DFT results

Calculations on Pt₃Zr [#139] with DFT-LDA yield an average DOS within approximately ±0.2 eV of the Fermi level of 0.427 states/eV per atom and a mean Fermi velocity ⟨vF⟩ of 4.278 10⁵ m/s.

With HSE06 hybrid DFT, we obtain for Ba2NiCuAs2 [P-6m2] a calculated electronic band gap of 0.00 eV.